Simulation summary

(010)-oriented monoclinic Y$_6$P$_5$As surface [C2/m], thickness t = 17.9 Å | r²SCAN+SOC (remark: doubtful: it includes the strain energy of another functional's geometry) | surface formation energy: 1.6 J m⁻²
(110)-oriented monoclinic Mn$_2$Zn$_5$ surface [C2/c], thickness t = 8.6 Å | PBEsol (remark: not the ground state) | surface formation energy: 1.5 J m⁻²
(110)-oriented tetragonal RuIr$_5$ surface [P4/mmm], thickness t = 5.7 Å | LDA (remark: doubtful: it includes the strain energy of another functional's geometry) | surface formation energy: 3.9 J m⁻²
(10-10)-oriented hexagonal Zr$_3$NiCu$_2$Al$_3$ surface [P-62m], thickness t = 5.6 Å | r2SCAN | surface formation energy: 2.2 J m⁻²
TlHfSe2Cl [P21/m], (100) surface, 8.2 Å film | PBEsol | surface formation energy: 0.1 J m⁻²
(0001)-oriented rhombohedral YLuO$_3$ surface [R-3], thickness t = 9.9 Å | HSE06 | surface formation energy: 1.5 J m⁻²
(110)-oriented tetragonal SnTe$_3$ surface [P4/nmm], thickness t = 9.3 Å | MS-PBEl (remark: doubtful: it includes the strain energy of another functional's geometry) | surface formation energy: 0.1 J m⁻²
(001)-oriented cubic AuBiTe surface [P2$_1$3], thickness t = 13.8 Å | r²SCAN+D3(BJ)-ATM+SOC (remark: doubtful: it includes the strain energy of another functional's geometry) | surface formation energy: 0.4 J m⁻²
(110)-oriented monoclinic Zr$_3$Ni$_2$Si$_4$ surface [C2/m], thickness t = 10.8 Å | r²SCAN+rVV10 | surface formation energy: 2.2 J m⁻²
(010)-oriented monoclinic Na$_6$MgSn$_2$ surface [C2/m], thickness t = 10.9 Å | SOGGA (remark: doubtful: it includes the strain energy of another functional's geometry) | surface formation energy: 0.4 J m⁻²
(110)-oriented cubic CaCuBi surface [F-43m], thickness t = 11.6 Å | HSE06 (remark: doubtful: it includes the strain energy of another functional's geometry) | surface formation energy: 0.7 J m⁻²
(100)-oriented monoclinic Sc$_2$Cu$_2$Zn$_3$ surface [C2/m], thickness t = 8.3 Å | HSE12s (remark: doubtful: it includes the strain energy of another functional's geometry) | surface formation energy: 1.4 J m⁻²
(100)-oriented orthorhombic Rh$_2$Pt surface [Pnma], thickness t = 5.4 Å | PET-OMat-S (machine-learned potential) | surface formation energy: 2.3 J m⁻²
(10-10)-oriented hexagonal ZrRuAl surface [P-62m], thickness t = 14.7 Å | PBEsol | surface formation energy: 2.0 J m⁻²
Pb2STe [C2/m], (001) surface, 21.5 Å film | HSE06 | surface formation energy: 0.3 J m⁻²
(100)-oriented tetragonal LaRhAgGa$_2$ surface [P4/nmm], thickness t = 6.5 Å | r2SCAN | surface formation energy: 1.2 J m⁻²
(110)-oriented orthorhombic SrMg$_2$Au surface [Cmcm], thickness t = 4.1 Å | MACE-MPA-0 (machine-learned potential) | surface formation energy: 0.6 J m⁻²
SrNiAl2 [R-3m], (11-20) surface, 12.5 Å film | OFR2 (remark: doubtful: it includes the strain energy of another functional's geometry) | surface formation energy: 1.1 J m⁻²
(001)-oriented tetragonal YAu$_2$ surface [I4/mmm], thickness t = 13.4 Å | PBEsol | surface formation energy: 1.5 J m⁻²
(10-10)-oriented trigonal KRhTe$_2$ surface [P-3m1], thickness t = 7.1 Å | PBEsol | surface formation energy: 0.5 J m⁻²
(100)-oriented tetragonal TiRhCu$_2$ surface [I4/mmm], thickness t = 7.1 Å | rVV10 (remark: doubtful: it includes the strain energy of another functional's geometry) | surface formation energy: 2.2 J m⁻²
Sr4SSe3 [P2/c], (010) surface, 8.7 Å film | PBEsol | surface formation energy: 0.8 J m⁻²
Mg2Rh2Si [P4/mbm], (100) surface, 6.1 Å film | LDA (remark: doubtful: it includes the strain energy of another functional's geometry) | surface formation energy: 2.1 J m⁻²
Hf4CN [I41md], (100) surface, 11.3 Å film | BEEF-vdW (remark: doubtful: it includes the strain energy of another functional's geometry) | surface formation energy: 2.4 J m⁻²